DFT results

Within BEEF-vdW on rev-vdW-DF2 geometries, an ordered monolayer of the silanetriol C4H12O3Si (O-H* + R-Si(OH)3 → O-Si(OH)2R* + H2O, R = butyl) on α-cristobalite SiO2(101) with 4.9 Q³ silanols per nm² (remark: not checked against measurements; the silanes aren't cross-linked; a small difference, which magnifies errors) is found to have an incremental reaction energy per added molecule (2.45 → 4.90 nm⁻², negative if exothermic) of -0.6 eV.
Within rev-vdW-DF2, AlH(CH3)2F on the Al/Rh-terminated (110) surface of RhAl (remark: a pose with a barely broken bond is lower; some starts fell apart, so it may be short-lived) is found to have a shortest Al–Rh bond length between adsorbate and surface of 2.76 Å, a d_min(Al_ads-Al_surf) of 3.02 Å, a shortest F–Al bond length between adsorbate and surface of 1.85 Å, a shortest H–Rh bond length between adsorbate and surface of 1.64 Å, an intramolecular Al–C bond length of the adsorbed species of 1.97 Å and an intramolecular Al–F bond length of the adsorbed species of 1.85 Å.
The ligand transfer F* + AlCl(CH3)2 → CH3* + AlFCl(CH3), which hands CH3 to a top Hf atom (originally bonded to 5 F and 3 O; already with 1 CH3 in place of as many F) on F-covered monoclinic HfO2(-111), 18.3 F atoms/nm² (cell area 1.31 nm²) was studied in ωB97M-V//r²SCAN+rVV10 (remark: r2SCAN+rVV10 missed its lab check on barriers; a higher saddle may lie on the way; a lower path may exist; a surface atom is also pulled from its site; the barrier may be largely the molecule's release from another site; the starting surface has a lower form; the surface is metastable, as it has a lower form), where its activation barrier relative to the adsorbed state equals 1.50 eV, its apparent activation barrier relative to the separated reactants equals -0.05 eV and its ETS − E_products(ads) equals 0.93 eV.
Within LAK on r²SCAN geometries, an O atom (bonded to 4 In; 2.99 Å from the defect) at interstitial H (charge -1; as a hydroxyl; nearest metals Zn at 2.5 Å, In at 2.6 Å, In at 2.8 Å, In at 2.9 Å and In at 2.9 Å) in amorphous indium zinc oxide with an atomic In:Zn ratio of 5:1 (remark: such values missed their lab check; a learned potential made the glass; it may ionize in a larger cell; metals trap two of the electrons, and in HSE06 such forms are almost never as stable as charge +1; includes a lasting rearrangement of the glass) is found to have a C_Q(¹⁷O) of 2.57 MHz.
Within RPBE ΔSCF on r²SCAN+rVV10 geometries, a Si atom (in SiH; bonded to H, and to O and 2 Ru of the surface) of reacted SiH3 (split into SiH2 (on O and Ru) and H (on Ru)) on Ru(0001), with a quarter layer of O in hcp hollows (2×2) (coverage 0.99 per nm²) (remark: its lab check passed, but had no case like this; other products may be lower) is found to have a BE(Si 2p3/2) relative to the Fermi edge with single-line experimental calibration of 99.76 eV.
gaseous GaMe(NMe2)2 (name: bis(dimethylamido)(methyl)gallium) was studied in ωB97M-V//ωB97X-D3(BJ), where its vertical IP equals 7.63 eV.
clean p(2×2) Ge(100) with tilted (buckled) surface dimers and adsorbed NH3 (adsorbed without dissociation, 0.78/nm²) was studied in rev-vdW-DF2//r²SCAN+rVV10 (remark: the same calculation in r2SCAN+rVV10 missed its lab check), where its adsorption energy (negative if bound) equals -1.00 eV.
Within r²SCAN-D4//ωB97X-D3(BJ), gaseous ScH(OMe)2 (name: hydridodimethoxoscandium) (remark: not checked against measurements) is found to have a vertical IP of 8.72 eV, an adiabatic ionization energy of 8.39 eV, a vertical electron affinity of 0.33 eV, an EA_ad of 0.53 eV and a VDE of the anion of 0.65 eV.
Within ωB97X-D3(BJ), the gas-phase abstraction reaction of Ga(C2H5)3 with OH to give Ga(CH3CH)(C2H5)2 and H2O is found to have a first product's Hirshfeld charge on gallium of 0.46 e, an O-H distance (new bond, second product) of 0.96 Å, a second-product Mayer bond order for the newly created O–H bond of 1.00 and a charge on the oxygen centre in the second product by Hirshfeld partitioning of -0.33 e.
the gas-phase electron-impact dissociative ionization La(SiH3)Cl2 + e⁻ → Cl⁺ + La(SiH3)Cl + 2e⁻ was studied in r²SCAN-D4//ωB97X-D3(BJ) (remark: not checked against measurements), where its reaction threshold energy from thermochemistry at 0 K equals 18.29 eV.
the gas-phase reaction RuCp(allyl)(CO) + H2 → RuCpH(CO) + propene was studied in ωB97M-V//PBE0-D3(BJ) (remark: not checked against measurements), where its ΔH_298K for the reaction equals 124.8 kJ mol⁻¹, its ΔrG (298 K, 1 bar) equals 99 kJ mol⁻¹, its ΔrG (500 K, 1 bar) equals 82 kJ mol⁻¹ and its ΔrG (700 K, 1 bar) equals 67 kJ mol⁻¹.
Within ωB97M-V//PBE0-D3(BJ), the gas-phase reaction GeCl → Ge + Cl is found to have a DH_298 (bond dissociation enthalpy) of 390.0 kJ mol⁻¹, a ΔrG (298 K, 1 bar) of 364 kJ mol⁻¹, a ΔrG (500 K, 1 bar) of 346 kJ mol⁻¹ and a ΔrG (700 K, 1 bar) of 326 kJ mol⁻¹.